trigonal SiC (P3) / HSE / calculated band gap: 3.26 eV; vs lab value: SiC (2H, P63mc): band gap 3.3 eV (indirect)
trigonal SrO (P-3m1) / r²SCAN / mass density: 5.03 g/cm^3 / decomposition energy (negative if stable): 40 meV atom⁻¹ / cohesive energy E_c: 5.25 eV/atom; vs lab value: SrO (Fm-3m): density 5.04 g/cm³, cohesive energy 240 kcal/mol, or 5.2 eV per atom
rhombohedral Cu3Pd12SnS7 (R3m), (10-11) slab / r²SCAN (remark: on the Pd2SnS side of (10−11), nearest to Pd) / r2SCAN E_act for surface dissociation of H2 (gas-phase initial state): 0.03 eV
tetragonal TaNb2Bi (I4/mmm) / r²SCAN / magnetic moment per atom: 0.00 Bohr magnetons per atom
monoclinic Mn3Pd5CuPb (C2/m), (001) slab / RPBE / ΔE_H (RPBE): -0.05 eV
rhombohedral SiB6 (R-3m) / r²SCAN / heat of formation: 0.05 eV/atom; vs lab value: SiB6 (phase not stated): formation enthalpy -117 kJ/mol, or -0.173 eV/atom
monoclinic Hg2CdBe3Te6 (C2) / r2SCAN+rVV10 / volume: 27.7 A^3/atom
orthorhombic Zr3CuN (Cmcm), (001) slab / r²SCAN / surface energy per unit area: 2.10 J/m²
BaNbO3 (Cmcm), (010) surface / r2SCAN+rVV10 / surface energy per unit area: 0.65 J/m²
KNiIn4 (Cmcm), (010) surface, no spin / r²SCAN / work function: 3.74 eV
rhombohedral La2GaAlO6 (R-3) / TASK / calculated band gap: 5.53 eV
monoclinic AcNbO4 (P2/c) / r2SCAN+rVV10 / shear modulus G: 50 GPa / Young's modulus E: 133 GPa